amorphous HfO$_{2}$ with 6.7 OH/nm², reaction O-Hf(C5H5)(NMe2)2* + H2O → O-Hf(C5H5)(NMe2)(OH)* + HNMe2 (co-reactant's ligand exchange; following O-H* + HfCp(NMe2)3 → O-Hf(C5H5)(NMe2)2* + HNMe2; the grafted Hf is bonded to one O and one OH of the surface), 1.19 nm² surface cell by transition-state theory on HSE06-D3(BJ)//r2SCAN+rVV10 (remark: r2SCAN+rVV10 missed its lab check on barriers; a higher saddle may lie on the way; one patch of a glass that a learned potential made; the barrier may be largely the molecule's release from another site) -> log10 of the gas-surface reaction rate in s⁻¹ per free site at a reactant gas pressure of 1 Torr and 100 °C 2.2, log10 of the gas-surface reaction rate in s⁻¹ per free site at a reactant gas pressure of 1 Torr and 200 °C 2.3, log10 of the gas-surface reaction rate in s⁻¹ per free site at a reactant gas pressure of 1 Torr and 300 °C 2.3, log10 of the gas-surface reaction rate in s⁻¹ per free site at a reactant gas pressure of 1 Torr and 400 °C 2.3, log k (base 10, s⁻¹) referenced to the adsorbed state, T = 100 °C 2.6, log k (base 10, s⁻¹) referenced to the adsorbed state, T = 200 °C 4.7
gaseous Pt(HCOO)F5 by PW6B95-D3(BJ)//ωB97X-D3(BJ) (remark: the singlet is spin-contaminated, so the true gap may be twice this; strong spin-orbit coupling is left out) -> ΔE(triplet → singlet) 5.3 kJ/mol
bare AlN(10-10), Si atom (in H2ISi; bonded to 2 H and I, and to N of the surface) of reacted SiH2I2 (split into H2ISi (on Al and N) and I (on Al)), coverage 1.08 per nm² by HSE06 ΔSCF on r2SCAN+rVV10 geometries (remark: not checked against measurements; other products may be lower) -> Si 2p3/2 binding energy minus that of Si coordinated by 2 H and 2 I in gas-phase SiH$_{2}$I$_{2}$ -1.63 eV
non-crystalline SiO$_{2}$ with free OH at an areal density of 1.4 nm⁻², etch step (*O)SiF3 + HCl(g) → *OH + SiClF3(g) (HCl breaking the last Si-O back bond; once the site has reacted with 2 HF), Si site with initial Si-F bond lengths of 1.56, 1.57 and 1.58 Å and Si-O of 1.59 Å, cleavage of the 1.59 Å bond, 1.45 nm² surface cell by rev-vdW-DF2//r2SCAN+rVV10 (remark: r2SCAN+rVV10 missed its lab check on barriers; one patch of a glass that a learned potential made; one site of one small amorphous model; the surface is metastable, as it has a lower form) -> barrier height ΔE‡ above the adsorbed pre-reaction complex 1.18 eV, barrier height relative to the separated reactants 0.94 eV, backward activation energy E$_{a}$,b (adsorbed products as reference) 0.82 eV, overall activation barrier including desorption (largest uphill energy difference from any state to a later one) 1.18 eV
Mo(100) + 15.2 Br/nm² (adsorbed on the bare surface), 0.79 nm² surface cell by r2SCAN+rVV10 (remark: a rebuilt layer, which a real surface needn't reach; r2SCAN+rVV10's magnetism here may be an artefact) -> N$_{broken}$ (back bonds, per cell) 13
reaction TiCpCl3* + SiI3* → TiCpCl2* + SiClI3* on Si-terminated TiSi(210) (axes b < c < a) by harmonic transition-state theory on r2SCAN+rVV10//rev-vdW-DF2 (remark: the same calculation in rev-vdW-DF2 missed its lab check on barriers; an adsorbate has partly split; a lower path, on which other bonds change too, may exist; a much lower path may exist; further bonds break past the saddle) -> log10 of the forward rate constant in s⁻¹ at 200 °C, per site at unit coverages 0.4
interstitial O in amorphous In-Ga oxide (In:Ga = 1:1), at a site where it rests at charge 0 as a peroxide ion, with O bonded to Ga at 1.89 Å, In at 2.21 Å, and O bonded to In at 2.15 Å, Ga at 2.27 Å, In at 2.37 Å by HSE06 hybrid DFT (remark: a learned potential made the glass; not checked against measurements, and a related check on crystals missed; one site in one model) -> (2−/0) level relative to the valence band maximum 1.36 eV
a-InGaZnO (In:Ga:Zn = 2:3:1), O atom (of a hydroxyl; neighbours Ga at 2.10 Å (which has 6 O), In at 2.29 Å (6 O), Zn at 2.32 Å (5 O); H at 0.989 Å; 0.99 Å from the defect) at interstitial H (charge +1; as a hydroxyl; nearest metals Ga at 2.5 Å, Zn at 2.6 Å, Zn at 2.8 Å, In at 2.9 Å and In at 2.9 Å) by LAK on r2SCAN geometries (remark: such values missed their lab check; a learned potential made the glass) -> electric quadrupole coupling constant C_Q of the O-17 nucleus -5.31 MHz, EFG tensor asymmetry 0.31
perovskite BaTiO3 with 1 La for Ba and 1 Na for Ba in 8 formula units, lowest arrangement found, stress-free, space group Cm, pseudocubic axes a ≤ b ≤ c by DFT (PBEsol) (remark: not checked against measurements; includes local shifts around the defects) -> mean polar displacement Δ_Ti along a 0.072 Å, avg. Ti polar shift ∥ b 0.095 Å, mean Ti polar displacement ⟨u$_{c}$⟩ 0.095 Å
near-interface V_Ge in a SiO$_{2}$/Si$_{0.75}$Ge$_{0.25}$(110) stack (Si$_{0.75}$Ge$_{0.25}$ strained to the Si lattice), 2.8 Å into the Si0.75Ge0.25 from interface 1, at a site bonded to 4 Si, Fermi level at the VBM of Si0.75Ge0.25, against Ge by HISS (remark: one site in one model; the defect moves or rebonds away from this site; not checked against measurements) -> formation energy (q = +2) 4.70 eV
indium gallium oxide (amorphous, 2 In per 1 Ga), In atom (neighbours O at 2.09, 2.15, 2.16, 2.23 and 2.27 Å; nearest metal Ga at 3.12 Å; 3.55 Å from the defect) at an O vacancy (charge +2; the missing O was bonded to 2 In and 1 Ga; nearest metals Ga at 2.0 Å, In at 2.2 Å, In at 2.6 Å, In at 3.0 Å and Ga at 3.4 Å) by LAK ΔSCF on r2SCAN geometries (remark: not checked against measurements; a learned potential made the glass; without the cell's charged background, about 0.2 eV higher per unit of positive charge) -> In 3d core-level binding energy shift relative to the In average in the defect-free film 0.23 eV
rhombohedral bismuth triselenide (R-3m, #166), $\mathrm{Ge_{Bi}}$ defect by DD-RSH-CAM (remark: spin-orbit coupling matters here, and is left out; this method missed its lab check) -> (1−/1+) level relative to the valence band maximum 0.28 eV, (1−/1+) level's depth below the conduction band minimum 0.46 eV
HfSiO$_{4}$ (hafnium(IV) silicate) (I4$_{1}$/amd, #141), interstitial Sb ($\mathrm{Sb_{i}}$) diffusion, path: the lowest for long-range travel along one line, charge -1 by r2SCAN meta-GGA (remark: not checked against measurements) -> E$_{mig}$ 0.60 eV
CdSe (P63mc), wurtzite structure, in shear on (0001) along [2-1-10], other stresses relaxed by r2SCAN meta-GGA (remark: not checked against measurements) -> engineering shear strain γ at the ideal shear strength 28 %
amorphous In-Ga oxide (In:Ga = 1:2), In atom (bonded to 6 O; 3.01 Å from the defect) at interstitial H (charge +1; as a hydroxyl; nearest metals Ga at 2.4 Å, In at 2.8 Å, Ga at 2.8 Å, In at 3.0 Å and Ga at 3.1 Å) by HSE06 on r2SCAN geometries (remark: such values missed their lab check, which had only other elements; a learned potential made the glass) -> ¹¹⁵In NMR quadrupolar coupling parameter C_Q -359 MHz
Ni(iPr-amd)2* → Ni(CH$_{3}$CH(CH$_{3}$)NC(CH$_{3}$)NC(CH$_{3}$)CH$_{3}$)(iPr-amd)* + H* on Al/Ni-terminated NiAl(110) at a CH$_{3}$ precoverage of 2.4 nm⁻², 1.64 nm² cell, iPr-amd: N,N'-diisopropylacetamidinate by RPBE//rev-vdW-DF2 (remark: the barrier may be far too high, as the path may not begin at the reactant's lowest pose; the surface itself rearranges; the reactant is unbound in this method, so this means little) -> intrinsic activation energy of the surface step, from the adsorbed reactant 0.86 eV